First-principles data

GGA-PBEsol gives Cd2 Mg6 S5 Se3 [P3m1, No. 156] ((0001)-plane biaxial strain: +3%) an a-axis length of 4.232 Å, a length of lattice vector c of 25.93 Å, a crystallographic density Dx of 3.171 g/cm^3, a mean nearest-neighbour (NN) spacing of 2.497 Å, a shortest center-to-vertex distance in the S coordination polyhedron of 2.439 Å and a maximum distance from S to its first-shell neighbors of 2.554 Å. GGA-PBEsol gives alpha-quartz germanium dioxide (at p = 1.5 GPa) an a-axis length of 4.905 Å, a length of lattice vector c of 5.656 Å, a crystallographic density Dx of 4.423 g/cm^3 and a dilatation ΔV/V of -3.857 %. In the lab, GeO2 (hexagonal quartz-like, P3121) at ambient pressure shows a density of 4.28 g/cm³. In the lab, GeO2 (α-quartz type, P3121) at ambient pressure shows a = 4.987, c = 5.652 Å (299 K). rev-vdW-DF2 gives Ga2 Ge3 Te6 [R3m, No. 160] ((0001)-plane biaxial strain: -2%) an a-axis length of 4.026 Å, a length of lattice vector c of 63.19 Å, a crystallographic density Dx of 6.306 g/cm^3, a mean nearest-neighbour (NN) spacing of 2.795 Å, a shortest center-to-vertex distance in the Te coordination polyhedron of 2.775 Å and a maximum distance from Te to its first-shell neighbors of 2.939 Å. GGA-PBE predicts that NaFeO2 [C2/m] has an a-axis length of 5.374 Å, a cell parameter along the b axis of 3.013 Å, a length of lattice vector c of 5.664 Å, a crystallographic density Dx of 4.238 g/cm^3, a mean nearest-neighbour (NN) spacing of 2.129 Å and a conventional unit cell angle β of 108.7 degrees. As measured, NaFeO2 (phase not stated) has a density of 4.05 g/cm³. GGA-PBE gives ZrNb2N3 [Immm] an a-axis length of 3.144 Å, a cell parameter along the b axis of 4.470 Å, a length of lattice vector c of 9.604 Å, a crystallographic density Dx of 7.851 g/cm^3, a mean nearest-neighbour (NN) spacing of 2.211 Å and a shortest center-to-vertex distance in the N coordination polyhedron of 2.202 Å. GGA-PBE gives a 2D sheet of Ga2 In2 S3 Te1 an a-axis length of 3.905 Å, a cell parameter along the b axis of 13.44 Å, a mean nearest-neighbour (NN) spacing of 2.482 Å and a separation of the outermost nuclei along the surface normal of 5.689 Å. LDA gives rhombohedral B4C [R-3m] an a-axis length of 5.573 Å, a length of lattice vector c of 11.96 Å, a crystallographic density Dx of 2.567 g/cm^3 and a mean nearest-neighbour (NN) spacing of 1.601 Å. Experiment gives it a = 5.6, c = 12.12 Å (rhombohedral boron carbide, hexagonal axes, X-ray diffraction) and a density of 2.52 g/cm³ (rhombohedral). GGA-PBEsol predicts that potassium tetrasilicate (K2Si4O9) [P-1, No. 2] has an a-axis length of 4.968 Å, a cell parameter along the b axis of 8.397 Å, a length of lattice vector c of 12.26 Å, a crystallographic density Dx of 2.307 g/cm^3, a mean nearest-neighbour (NN) spacing of 1.750 Å and a shortest center-to-vertex distance in the K coordination polyhedron of 2.662 Å. Measurements on K2Si4O9 (phase not stated) find a density of 2.335 g/cm³.